r²SCAN run on barium ruthenium zinc oxide (Ba2RuZnO6) (space group Fm-3m, No. 225), +2% strain applied along the [111] axis (remark: not the ground state) finished: lowest zone-center optical phonon frequency (negative if imaginary) = 112.7 cm-1
rVV10 run on MgY2Te4 (space group R-3m) finished: lowest zone-center optical phonon frequency (negative if imaginary) = 31.05 cm-1
r²SCAN run on Al3N2P (space group Imm2, No. 44), (001) plane strained biaxially by +1.6% finished: lowest zone-center optical phonon frequency (negative if imaginary) = 205.0 cm-1
rVV10 run on AgAsCO (space group P21/m) finished: lowest zone-center optical phonon frequency (negative if imaginary) = 30.43 cm-1
r²SCAN run on copper tin antimonide (Cu2SnSb) (space group R-3m, No. 166) (remark: doubtful: it relaxed to a cell whose proportions differ from the given one's by over 8%) finished: lowest zone-center optical phonon frequency (negative if imaginary) = 87.24 cm-1
SOGGA run on Zr-Ag-Al compound ZrAgAl (space group P-6m2, No. 187) finished: lowest zone-center optical phonon frequency (negative if imaginary) = 109.5 cm-1
r²SCAN run on CSiY3 (space group Pm-3m, No. 221), at the lattice parameters of Sc3SiC finished: lowest zone-center optical phonon frequency (negative if imaginary) = 139.5 cm-1
GGA-PBEsol run on monoclinic silver carbonate, (010) plane strained biaxially by +0.75% finished: lowest zone-center optical phonon frequency (negative if imaginary) = 15.96 cm-1
PET-OMAD-S (machine-learned potential) run on ZrV2B6 (space group P6/mmm) finished: lowest zone-center optical phonon frequency (negative if imaginary) = 246.6 cm-1
Stillinger-Weber (force field) run on Cd2STe (space group Pmn21), at 0.5 GPa finished: lowest zone-center optical phonon frequency (negative if imaginary) = 60.45 cm-1
GGA-PBEsol run on rubidium chromium sulfide (RbCrS2) (space group R3m, No. 160), (10-10) plane strained biaxially by -1% finished: lowest zone-center optical phonon frequency (negative if imaginary) = 90.04 cm-1
GGA-PBEsol run on AsB2N (space group I-42d, No. 122) finished: lowest zone-center optical phonon frequency (negative if imaginary) = 255.8 cm-1, lattice thermal conductivity at room temperature, averaged over x, y and z = 99.08 W/m-K, κL (⊥ c, 300 K) = 101.0 W/m-K, lattice thermal conductivity in the c direction at room temperature = 95.15 W/m-K, directionally averaged lattice thermal conductivity at room temperature without isotope scattering = 101.4 W/m-K